{"formula": "gas-phase reaction WOF4(thf) → WOF4 + THF", "case": "thf: tetrahydrofuran", "xc": "PBE0-D3(BJ)", "remark": "this method missed its lab check", "reaction enthalpy for bond cleavage at 298 K [kJ mol⁻¹]": 90.5, "reaction entropy ΔS_r (298 K, 1 bar) [J/(mol K)]": 165}
{"formula": "gas-phase reaction NbF4 → NbF3 + F", "xc": "r2SCAN-D4//PBE0-D3(BJ)", "remark": "not checked against measurements; a ground state's spin is unsure", "reaction enthalpy for bond cleavage at 298 K [kJ mol⁻¹]": 566.4}
{"formula": "gas-phase reaction Zr(CH2SiMe3)(NMe2)3 → Zr(NMe2)3 + CH2SiMe3", "xc": "r2SCAN-D4//PBE0-D3(BJ)", "remark": "not checked against measurements", "reaction enthalpy for bond cleavage at 298 K [kJ mol⁻¹]": 296.4}
{"formula": "gas-phase reaction PdCl2(tmeda) → PdCl(tmeda) + Cl", "case": "tmeda: tetramethylethylenediamine", "xc": "ωB97M(2)//PBE0-D3(BJ)", "remark": "not checked against measurements", "reaction enthalpy for bond cleavage at 298 K [kJ mol⁻¹]": 338.9}
{"formula": "the gas-phase reaction ZnEt → Zn + Et", "xc": "ωB97M-V//PBE0-D3(BJ)", "reaction enthalpy for bond cleavage at 298 K [kJ mol⁻¹]": 45.2, "reaction free energy at 298 K and 1 bar [kJ mol⁻¹]": 10, "reaction free energy at 500 K and 1 bar [kJ mol⁻¹]": -13, "reaction free energy at 700 K and 1 bar [kJ mol⁻¹]": -37}
{"formula": "gas-phase reaction GaH2F → GaH2 + F", "xc": "PBE0-D3(BJ)", "remark": "not checked against measurements", "reaction enthalpy for bond cleavage at 298 K [kJ mol⁻¹]": 538.4, "reaction entropy ΔS_r (298 K, 1 bar) [J/(mol K)]": 131}
{"formula": "the gas-phase reaction GaMe2(OtBu) → GaMe2 + OtBu", "xc": "ωB97M(2)//PBE0-D3(BJ)", "remark": "not checked against measurements", "reaction enthalpy for bond cleavage at 298 K [kJ mol⁻¹]": 410.3}
{"formula": "gas-phase reaction Ir(EtCp)(chd) → Ir(EtCp) + chd", "case": "chd: 1,3-cyclohexadiene", "xc": "r2SCAN-D4//PBE0-D3(BJ)", "remark": "not checked against measurements", "reaction enthalpy for bond cleavage at 298 K [kJ mol⁻¹]": 450.4}
{"formula": "the gas-phase reaction GeH2(OMe2) → GeH2 + Me2O", "xc": "r2SCAN-D4//PBE0-D3(BJ)", "remark": "not checked against measurements", "reaction enthalpy for bond cleavage at 298 K [kJ mol⁻¹]": 76.3}
{"formula": "gas-phase reaction Hf(NMe2)3(SH) → Hf(NMe2)3 + SH", "xc": "ωB97M(2)//PBE0-D3(BJ)", "remark": "not checked against measurements", "reaction enthalpy for bond cleavage at 298 K [kJ mol⁻¹]": 427.1}
{"formula": "the gas-phase reaction SbCl3(PH3) → SbCl3 + PH3", "xc": "ωB97M-V//PBE0-D3(BJ)", "remark": "not checked against measurements; a ligand is only loosely held", "reaction enthalpy for bond cleavage at 298 K [kJ mol⁻¹]": 14.3, "reaction free energy at 298 K and 1 bar [kJ mol⁻¹]": -20, "reaction free energy at 500 K and 1 bar [kJ mol⁻¹]": -45, "reaction free energy at 700 K and 1 bar [kJ mol⁻¹]": -70}
{"formula": "gas-phase reaction Fe(CO)4(NH3) → Fe(CO)3(NH3) + CO", "xc": "CCSD(T)//PBE0-D3(BJ)", "remark": "a ground state's spin is unsure; the program warned about an electronic state; a large T1 diagnostic", "reaction enthalpy for bond cleavage at 298 K [kJ mol⁻¹]": 132.3}
{"formula": "gas-phase reaction ZrCl2(NMe2)2 → ZrCl(NMe2)2 + Cl", "xc": "r2SCAN-D4//PBE0-D3(BJ)", "remark": "not checked against measurements", "reaction enthalpy for bond cleavage at 298 K [kJ mol⁻¹]": 505.3}
{"formula": "gas-phase reaction BH2F → BHF + H", "xc": "PBE0-D3(BJ)", "remark": "not checked against measurements", "reaction enthalpy for bond cleavage at 298 K [kJ mol⁻¹]": 419.6, "reaction entropy ΔS_r (298 K, 1 bar) [J/(mol K)]": 120}
{"formula": "gas-phase reaction AsH2Et → AsH2 + Et", "xc": "r2SCAN-D4//PBE0-D3(BJ)", "reaction enthalpy for bond cleavage at 298 K [kJ mol⁻¹]": 231.2}
{"formula": "gas-phase reaction Lu(NEtMe)3 → Lu(NEtMe)2 + NEtMe", "xc": "ωB97M-V//PBE0-D3(BJ)", "remark": "not checked against measurements", "reaction enthalpy for bond cleavage at 298 K [kJ mol⁻¹]": 355.6, "reaction free energy at 298 K and 1 bar [kJ mol⁻¹]": 291, "reaction free energy at 500 K and 1 bar [kJ mol⁻¹]": 247, "reaction free energy at 700 K and 1 bar [kJ mol⁻¹]": 203}
{"formula": "gas-phase reaction Ta(nBu)Cl4 → TaCl4 + nBu", "xc": "PBE0-D3(BJ)", "reaction enthalpy for bond cleavage at 298 K [kJ mol⁻¹]": 211.7, "reaction entropy ΔS_r (298 K, 1 bar) [J/(mol K)]": 200}
{"formula": "gas-phase reaction Ni(CO)2 → Ni(CO) + CO", "xc": "r2SCAN-D4//PBE0-D3(BJ)", "remark": "this method missed its lab check", "reaction enthalpy for bond cleavage at 298 K [kJ mol⁻¹]": 222.5}
{"formula": "the gas-phase reaction Hf(NMe2)3(dmp) → Hf(NMe2)3 + dmp", "case": "dmp: 3-dimethylaminopropyl", "xc": "r2SCAN-D4//PBE0-D3(BJ)", "remark": "not checked against measurements", "reaction enthalpy for bond cleavage at 298 K [kJ mol⁻¹]": 330.4}
{"formula": "gas-phase reaction Pt(acac)2 → Pt(acac) + acac", "case": "acac: acetylacetonato", "xc": "ωB97M(2)//PBE0-D3(BJ)", "remark": "not checked against measurements", "reaction enthalpy for bond cleavage at 298 K [kJ mol⁻¹]": 480.3}
{"formula": "gas-phase reaction Se(OH)2 → Se(OH) + OH", "xc": "ωB97M(2)//PBE0-D3(BJ)", "remark": "not checked against measurements", "reaction enthalpy for bond cleavage at 298 K [kJ mol⁻¹]": 292.0}
{"formula": "the gas-phase reaction TiEt(OMe)3 → Ti(OMe)3 + Et", "xc": "ωB97M(2)//PBE0-D3(BJ)", "reaction enthalpy for bond cleavage at 298 K [kJ mol⁻¹]": 224.5}
{"formula": "gas-phase reaction Fe(OAc)3 → Fe(OAc)2 + OAc", "xc": "ωB97M(2)//PBE0-D3(BJ)", "remark": "not checked against measurements", "reaction enthalpy for bond cleavage at 298 K [kJ mol⁻¹]": 279.3}
{"formula": "gas-phase reaction TaF5(OH2) → TaF5 + H2O", "xc": "ωB97M-V//PBE0-D3(BJ)", "remark": "not checked against measurements", "reaction enthalpy for bond cleavage at 298 K [kJ mol⁻¹]": 89.1, "reaction free energy at 298 K and 1 bar [kJ mol⁻¹]": 51, "reaction free energy at 500 K and 1 bar [kJ mol⁻¹]": 25, "reaction free energy at 700 K and 1 bar [kJ mol⁻¹]": 0.0}
{"formula": "gas-phase reaction Ga(acnac) → Ga + acnac", "case": "acnac: 4-methylamino-3-penten-2-onato", "xc": "r2SCAN-D4//PBE0-D3(BJ)", "remark": "not checked against measurements", "reaction enthalpy for bond cleavage at 298 K [kJ mol⁻¹]": 395.7}
{"formula": "gas-phase reaction ZnMe(NEt2) → Zn(NEt2) + Me", "xc": "CCSD(T)//PBE0-D3(BJ)", "remark": "the same calculation in ωB97M-V missed its lab check", "reaction enthalpy for bond cleavage at 298 K [kJ mol⁻¹]": 329.1}
{"formula": "gas-phase reaction RuCp(SiH3)(CO)2 → RuCp(SiH3)(CO) + CO", "xc": "ωB97M-V//PBE0-D3(BJ)", "remark": "this method missed its lab check", "reaction enthalpy for bond cleavage at 298 K [kJ mol⁻¹]": 175.4, "reaction free energy at 298 K and 1 bar [kJ mol⁻¹]": 128, "reaction free energy at 500 K and 1 bar [kJ mol⁻¹]": 95, "reaction free energy at 700 K and 1 bar [kJ mol⁻¹]": 62}
{"formula": "the gas-phase reaction Si(CF3)(NMe2)3 → Si(CF3)(NMe2)2 + NMe2", "xc": "r2SCAN-D4//PBE0-D3(BJ)", "remark": "not checked against measurements", "reaction enthalpy for bond cleavage at 298 K [kJ mol⁻¹]": 372.5}
{"formula": "gas-phase reaction MoF5(OH) → MoF5 + OH", "xc": "ωB97M-V//PBE0-D3(BJ)", "remark": "not checked against measurements", "reaction enthalpy for bond cleavage at 298 K [kJ mol⁻¹]": 262.0, "reaction free energy at 298 K and 1 bar [kJ mol⁻¹]": 213, "reaction free energy at 500 K and 1 bar [kJ mol⁻¹]": 181, "reaction free energy at 700 K and 1 bar [kJ mol⁻¹]": 149}
{"formula": "gas-phase reaction Zn(OEt)2 → Zn(OEt) + OEt", "xc": "CCSD(T)//PBE0-D3(BJ)", "remark": "not checked against measurements", "reaction enthalpy for bond cleavage at 298 K [kJ mol⁻¹]": 367.4}
{"formula": "the gas-phase reaction NH2I → NH2 + I", "xc": "r2SCAN-D4//PBE0-D3(BJ)", "remark": "not checked against measurements", "reaction enthalpy for bond cleavage at 298 K [kJ mol⁻¹]": 168.6}
{"formula": "the gas-phase reaction As(NHMe)3 → As(NHMe)2 + NHMe", "xc": "PBE0-D3(BJ)", "remark": "not checked against measurements", "reaction enthalpy for bond cleavage at 298 K [kJ mol⁻¹]": 259.0, "reaction entropy ΔS_r (298 K, 1 bar) [J/(mol K)]": 188}